{"compound": "pristine Cu(111)", "system": "ordered monolayer of the thiol C18H38S (R-SH → RS* + ½ H2, R = octadecyl), 5.21 molecules/nm², 2 per cell", "method": "BEEF-vdW on rev-vdW-DF2 geometries", "remark": "this kind of calculation missed its lab check; without the metal adatoms that real thiolates bind; such changes were mostly too negative", "change in work function on coating [eV]": -1.28}
{"compound": "bare monoclinic HfO2(001)", "system": "ordered monolayer of the phosphonic acid C12H11O3P (R-PO(OH)2 → RPO3H* + H*, R = biphenyl-4-yl, H* on a surface anion), 2.53 molecules per nm², 2 per cell", "method": "rev-vdW-DF2", "remark": "this kind of calculation missed its lab check; such changes were mostly too negative; protons moved, so the layer isn't quite the equation's product; includes a rearrangement of the surface", "change in work function on coating (the step in the vacuum level, with no band bending) [eV]": -0.97}
{"compound": "pristine Mo(110)", "system": "ordered monolayer of the phosphonic acid C11H25O4P (R-PO(OH)2 → RPO3H* + ½ H2, R = 11-hydroxyundecyl), 3.58 molecules/nm², 1 per cell", "method": "BEEF-vdW on rev-vdW-DF2 geometries", "remark": "this kind of calculation missed its lab check; such changes were mostly too negative", "change in work function on coating [eV]": -2.34}
{"compound": "bare anatase TiO2(101)", "system": "ordered monolayer of the carboxylic acid C13H10O2 (R-COOH → RCOO* + H*, R = biphenyl-4-yl, H* on a surface anion), 2.58 molecules per nm², 1 per cell", "method": "BEEF-vdW on rev-vdW-DF2 geometries", "remark": "this kind of calculation missed its lab check; such changes were mostly too negative", "change in work function on coating (the step in the vacuum level, with no band bending) [eV]": -1.28}
{"compound": "Al₂O₃(0001) (α phase, clean surface)", "system": "ordered monolayer of the amine C18H39N (R-NH2 → RNH2*, R = octadecyl), 3.41 molecules/nm², 2 per cell", "method": "r2SCAN+rVV10 on rev-vdW-DF2 geometries", "remark": "this kind of calculation missed its lab check; such changes were mostly too negative", "change in work function on coating (the step in the vacuum level, with no band bending) [eV]": -2.06}
{"compound": "α-cristobalite SiO₂(101) slab with a single-silanol surface coverage of 4.9 per nm²", "system": "ordered monolayer of the aminosilane C16H37NSi (O-H* + R-SiMe2(NMe2) → O-SiMe2R* + HNMe2, R = dodecyl), 2.45 molecules/nm², 2 per cell", "method": "r2SCAN+rVV10 on rev-vdW-DF2 geometries", "remark": "this kind of calculation missed its lab check; such changes were mostly too negative", "change in work function on coating (the step in the vacuum level, with no band bending) [eV]": -0.62}
{"compound": "pristine Cu₂O(111)", "system": "ordered monolayer of the carboxylic acid C19H38O2 (R-COOH → RCOO* + H*, R = octadecyl, H* on a surface anion), 3.23 molecules/nm², 1 per cell", "method": "BEEF-vdW on rev-vdW-DF2 geometries", "remark": "this kind of calculation missed its lab check; such changes were mostly too negative; a non-stoichiometric surface may be more stable; protons moved, so the layer isn't quite the equation's product; includes a rearrangement of the surface", "change in work function on coating (the step in the vacuum level, with no band bending) [eV]": -1.30}
{"compound": "pristine TiN(100)", "system": "ordered monolayer of the carboxylic acid C9H18O2 (R-COOH → RCOO* + ½ H2, R = octyl), 3.2 molecules/nm², 2 per cell", "method": "rev-vdW-DF2", "remark": "this kind of calculation missed its lab check; such changes were mostly too negative", "change in work function on coating [eV]": 0.16}
{"compound": "bare W(110)", "system": "ordered monolayer of the alkyne C8H6 (R-C≡CH → RCC* + ½ H2, R = phenyl), 4.72 molecules per nm², 2 per cell", "method": "rev-vdW-DF2", "remark": "this kind of calculation missed its lab check; such changes were mostly too negative", "change in work function on coating [eV]": -1.06}
{"compound": "pristine Ru(0001)", "system": "ordered monolayer of the sulfonic acid C4H10O3S (R-SO3H → RSO3* + ½ H2, R = butyl), 3.97 molecules/nm², 1 per cell", "method": "optB88-vdW on rev-vdW-DF2 geometries", "remark": "this kind of calculation missed its lab check; such changes were mostly too negative; noisy by about 0.05 eV", "change in work function on coating [eV]": -2.87}
{"compound": "clean (-111) surface of monoclinic ZrO₂", "system": "ordered monolayer of the thiol C12H10S (R-SH → RS* + H*, R = biphenyl-4-yl, H* on a surface anion), 2.25 molecules/nm², 1 per cell", "method": "r2SCAN+rVV10 on rev-vdW-DF2 geometries", "remark": "this kind of calculation missed its lab check; such changes were mostly too negative", "change in work function on coating (the step in the vacuum level, with no band bending) [eV]": -0.48}
{"compound": "pristine Au(111)", "system": "ordered monolayer of the phosphonic acid C12H27O3P (R-PO(OH)2 → RPO3H* + ½ H2, R = dodecyl), 3.92 molecules/nm², 2 per cell", "method": "BEEF-vdW on rev-vdW-DF2 geometries", "remark": "this kind of calculation missed its lab check; such changes were mostly too negative; without the herringbone reconstruction", "change in work function on coating [eV]": -0.87}
{"compound": "clean (001) surface of monoclinic WO₃", "system": "ordered monolayer of the alcohol C4H10O (R-OH → RO* + H*, R = butyl, H* on a surface anion), 1.84 molecules/nm², 1 per cell", "method": "rev-vdW-DF2", "remark": "this kind of calculation missed its lab check; such changes were mostly too negative; protons moved, so the layer isn't quite the equation's product", "change in work function on coating (the step in the vacuum level, with no band bending) [eV]": -1.28}
{"compound": "pristine Co(0001)", "system": "ordered monolayer of the phosphonic acid C2H7O3P (R-PO(OH)2 → RPO3H* + ½ H2, R = ethyl), 3.17 molecules/nm², 1 per cell", "method": "optB88-vdW on rev-vdW-DF2 geometries", "remark": "this kind of calculation missed its lab check; such changes were mostly too negative; noisy by about 0.05 eV", "change in work function on coating [eV]": -1.50}
{"compound": "pristine Ag(111)", "system": "ordered monolayer of the thiol C8H18S (R-SH → RS* + ½ H2, R = octyl), 5.56 molecules/nm², 2 per cell", "method": "r2SCAN+rVV10 on rev-vdW-DF2 geometries", "remark": "this kind of calculation missed its lab check; without the metal adatoms that real thiolates bind; such changes were mostly too negative", "change in work function on coating [eV]": -0.86}